## rock-salt InN, +0.75% shear strain between [110] and [001]
PW91 results
DOS at E_F: 0.013 states/eV per atom
total energy per atom referenced to zero strain: 0.265 meV atom⁻¹
stress in shear: 0.872 GPa

## ordered Cd0.25Zn0.75O, 2D slab
DFT-HSE06 results
computed band gap: 2.4 eV

## ordered Si0.5Ge0.5O2 [Cmmm], +3% uniaxial strain along [001], other dimensions held
PET-OMAD-S (machine-learned potential) results
total energy per atom referenced to zero strain: 13.57 meV atom⁻¹
axial stress under uniaxial loading (tensile positive): 16.25 GPa

## monoclinic PbCrO4
DFT-r2SCAN results
magnetic moment per atom: 0.0 μB per atom

## TiW2CN2 [P-6m2]
DFT-PBEsol results
electronic density of states near the Fermi level (within about 0.2 eV): 0.247 states/eV per atom
Drude ħω_p (rms average over x, y and z): 2.563 eV
ab-plane unscreened plasma frequency: 2.997 eV
Drude plasma energy ħω_p along the c axis: 1.318 eV
direction-averaged ρλ: 25.87 10⁻¹⁶ Ω m²
ρλ figure of merit for basal-plane transport: 18.76 10⁻¹⁶ Ω m²

## WS2 [P63mc]
DFT-HSE06 results
computed band gap: 0.0 eV
experiment: WS2 (layer-type, P63/mmc): band gap = 1.35 eV

## Cu4SnSb10 [R3m]
DFT-PBE results
mean atomic volume: 33 A^3/atom

## ordered W0.25Mo0.75Se0.5Te1.5 [P3m1], -2.4% biaxial strain in the (0001) plane
rVV10 results
computed minimum direct band gap: 0.541 eV

## Mg2TiO4 [P4122], -1.5% biaxial strain in the (001) plane
DFT (LDA) results
directionally averaged hole effective mass (harmonic mean): 1.891 m0
total energy per atom referenced to zero strain: 3.163 meV atom⁻¹
direction-averaged in-plane stress σ_ip (positive for tension): -3.186 GPa

## Ba3In2O6 [I4/mmm], -1.2% uniaxial strain along [001]
DFT-HSE06 results
computed minimum direct band gap: 2.783 eV

## Bi5Sb3Se12 [Pm], +5.4% shear strain between [100] and [010]
DFT-PBE results
computed band gap: 0.9 eV

## WTiO4 [Cmmm], +1% uniaxial strain along [001]
PET-MAD-S 1.6 (machine-learned potential) results
mean atomic volume: 11 A^3/atom

## GeBiInTe4 [I-4m2], at 4 GPa
DFT-PBE results
unit-cell parameter a: 6.012 Å
unit-cell edge length c: 11.69 Å
D_calc: 7.132 g/cm3
average nearest-neighbour interatomic distance: 2.897 Å
min. In–1NN distance: 2.950 Å
maximum distance from In to its first-shell neighbors: 3.008 Å

## CoNi2Sn6 [I4/mmm]
CHGNet 0.3.0 (machine-learned potential) results
mean atomic volume: 20 A^3/atom

## Y6FeCo3Ni14 [R3m]
DFT-PBE results
unit-cell parameter a: 4.970 Å
unit-cell edge length c: 48.63 Å

## PbSnHf2O6 [P4/mmm]
DFT-PBEsol results
D_calc: 9.378 g/cm3
unit-cell parameter a: 4.101 Å